Computed values

formula & space group & system & functional & remark & E − E(Cm order, 46% unlike pairs) [meV/atom] \\
\hline
InCuMg2Se4 & P1 & P1 order with 54% unlike pairs & DFT (r2SCAN) & - & 17.18 \\
Pt2S2SeTe & P1 & P1 order with 50% unlike pairs & PET-OMAD-S (machine-learned potential) & doubtful: it includes the strain energy of another functional's geometry & 4.477 \\